| Compound | Symmetry | Case | Method | Result |
|---|---|---|---|---|
| α-mercury(II) sulfide | - | +1.5% (11-20) biaxial strain | rev-vdW-DF2 | E_strain 1.491 meV per atom; mean biaxial stress (tension positive) 0.633 GPa |
| Ba3ScAlO6 | Cmmm, No. 65 | - | rigid-ion Morse (force field) | V/N 16 Å³ per atom |
| GeC (germanium carbide) | P3m1, No. 156 | - | r2SCAN | V/N 13 Å³ per atom |
| VOBr3 | Aem2, No. 39 | - | DD-RSH-CAM | calculated E_g^dir 4.498 eV |